RPBE predicts that a supported Au_5 cluster on bare ZrN(100) (best structure from the search, no reaction with the substrate) (remark: the same calculation in r2SCAN+rVV10 missed its lab check; a larger cell may hold a lower, longer shape) has a binding energy per atom against isolated adatoms (positive if bound) of -0.07 eV, an energy per atom relative to the bulk metal of -0.11 eV, a binding energy per atom against free atoms (positive if bound) of 2.57 eV and an energy to split into adsorbed clusters of 3 and 2 atoms of 0.07 eV.
rev-vdW-DF2 gives a 5-atom W nanocluster on the CH3-capped Si(111) surface, one CH3 per top Si atom (best structure from the search, no reaction with the substrate) (remark: the same calculation in r2SCAN+rVV10 missed its lab check; rests on an intact structure that is metastable against reacting with the surface) a binding energy per atom against isolated adatoms (positive if bound) of 4.56 eV, an energy to detach one atom as an isolated adatom of 6.65 eV and an energy to split into adsorbed clusters of 3 and 2 atoms of 7.13 eV.
HSE06+D3(BJ)//r2SCAN+rVV10 gives a 2-atom Rh cluster on bare monoclinic HfO2(-111) (lowest form found, unreacted with the surface) (remark: the same calculation in r2SCAN+rVV10 missed its lab check; rests on an intact structure that is metastable against reacting with the surface) a binding energy per atom against isolated adatoms (positive if bound) of 0.60 eV and an energy to detach one atom as an isolated adatom of 1.21 eV.
PBEsol gives a 3-atom Cu cluster on β-Si3N4(0001) with 6.0 Si-H and 6.0 NH per nm² (best structure from the search, no reaction with the substrate) (remark: the same calculation in r2SCAN+rVV10 missed its lab check; rests on an intact structure that is metastable against reacting with the surface) a binding energy per atom against isolated adatoms (positive if bound) of 1.05 eV, an energy to detach one atom as an isolated adatom of 0.99 eV, an energy per atom relative to the bulk metal of 2.08 eV and a binding energy per atom against free atoms (positive if bound) of 1.99 eV.
HSE06+D3(BJ)//r2SCAN+rVV10 gives a cluster of 6 Cu atoms on the bare (010) surface of α-MoO3 (best structure from the search, no reaction with the substrate) (remark: the same calculation in r2SCAN+rVV10 missed its lab check; may include a change of the surface itself; the program warned about an electronic state) a binding energy per atom against isolated adatoms (positive if bound) of 0.17 eV, a binding energy per atom against free atoms (positive if bound) of 2.46 eV and an energy to split into adsorbed clusters of 4 and 2 atoms of -0.08 eV.
PBEsol predicts that Ag_3 on clean Ta-terminated θ-TaN(0001) (best structure from the search, no reaction with the substrate) (remark: the same calculation in r2SCAN+rVV10 missed its lab check) has a binding energy per atom against isolated adatoms (positive if bound) of 0.06 eV, an energy to detach one atom as an isolated adatom of 0.14 eV, an energy per atom relative to the bulk metal of -0.37 eV and a binding energy per atom against free atoms (positive if bound) of 3.46 eV.
PBEsol predicts that a supported Mo_6 cluster on bare TaC(100) (best structure from the search, no reaction with the substrate) (remark: the same calculation in r2SCAN+rVV10 missed its lab check; a larger cell may hold a lower, longer shape) has a binding energy per atom against isolated adatoms (positive if bound) of 1.86 eV, an energy to detach one atom as an isolated adatom of 2.36 eV, an energy per atom relative to the bulk metal of 1.27 eV, a binding energy per atom against free atoms (positive if bound) of 5.85 eV, an energy to split into adsorbed clusters of 4 and 2 atoms of 1.55 eV and an energy to split into adsorbed clusters of 3 and 3 atoms of 2.91 eV.
r2SCAN+rVV10 predicts that a 4-atom Au cluster on α-cristobalite SiO2(101) with 4.9 single silanols per nm² (lowest form found, unreacted with the surface) (remark: this method missed its lab check; may include a change of the surface itself) has a binding energy per atom against isolated adatoms (positive if bound) of 1.62 eV, an energy to detach one atom as an isolated adatom of 2.61 eV, an energy per atom relative to the bulk metal of 1.66 eV, a binding energy per atom against free atoms (positive if bound) of 2.16 eV and an energy to split into adsorbed clusters of 2 and 2 atoms of 0.97 eV.